* 4H-SiC, Ru_i center, 4H polytype, charge +1, spin 1/2, about Cs symmetry, nucleus: Ru with 6 Si at 2.14 to 2.63 Å and 6 C at 2.19 to 2.35 Å, part of the defect and with the most spin: hybrid DFT (HSE06) (remark: transition-metal guests' couplings missed their lab check; the orbital term is left out, and may be large) weakest principal component of the ruthenium-101 hyperfine interaction 2.91 MHz, ¹⁰¹Ru HFC principal value A_i (middle in magnitude) 80.8 MHz, ¹⁰¹Ru HFC principal value A_i (largest in magnitude) 82.0 MHz, A_iso,cp(¹⁰¹Ru) 15.6 MHz